aqueous [AlBr(H2O)5]²⁺, octahedral, singlet | B3LYP-D4/C-PCM with no outer waters | bond length from Al to Br: 2.435 Å | shortest bond length from Al to water: 1.913 Å | longest bond length from Al to water: 1.929 Å